DFT-PBEsol predicts that neutral titanium on the germanium site (Ti_Ge) in ZrTi2GeO8 (Cmm2) (48-atom cell, from the pure elements) has a formation energy of -4.52 eV.
DFT-HSE06 gives a neutral Cl vacancy (site 1 of 3) in HMnCl3 (P-1) (30-atom cell) (remark: not the ground state) a computed maximum gap around the Fermi energy of 2.906 eV, a computed energy of the lowest unoccupied state relative to the highest occupied state of 2.906 eV, a net μ_spin per cell of 29 Bohr magnetons and a largest single-site spin moment (m_max) of 4.587 Bohr magnetons.